aqueous [Zn(H2P2O7)(H2O)4] complex, octahedral, singlet, ligand bound by 2 phosphoryl O, protonated at phosphoryl O ×2; ligand, in any protonation state: pyrophosphate by B3LYP-D4/C-PCM with 12 explicit outer waters => avg. d(Zn–O_phosphoryl) 2.090 Å, Zn–water bond distance (avg.) 2.154 Å, number of solute–outer water hydrogen bonds with the solute as donor 7, H-bond count with outer waters (solute as acceptor) 7